Simulation summary

Task: estimate the r2SCAN meta-GGA result for MoMnB2 (I4_1md) (non-spin-polarized).
Answer: formation energy per atom -0.28 eV per atom

Task: estimate the DFT (PBE) result for MnRu4Si3 (P4/mmm).
Answer: maximum local magnetic moment 3.10 μ_B and E(lowest non-FM order) − E(FM) -62.9 meV per magnetic atom

Task: estimate the HSE06 hybrid DFT result for Ca3Mg3N4 (P3m1).
Answer: theoretical Eg^dir 2.24 eV

Task: estimate the r2SCAN+U result for RbFeF4 (Pbcm).
Answer: theoretical E_gap 3.48 eV

Task: estimate the optB86b-vdW result for BiCdSe2I (C2/m).
Answer: net spin moment 0.00 μB per atom

Task: estimate the r2SCAN meta-GGA result for Ti5MoSb2 (P4_2/mcm).
Answer: bulk modulus K 137 GPa

Q: What does r2SCAN meta-GGA give for Zr2Pt (Pnma) (non-spin-polarized)?
A: The mass per unit volume is 10.01 g/cm^3, the cohesive energy Ec is 6.50 eV per atom and the N(EF) is 0.773 per eV per atom.

Task: estimate the r2SCAN meta-GGA result for Zr3Nb5N2 (P4/nmm).
Answer: V/N 16.1 Å3/atom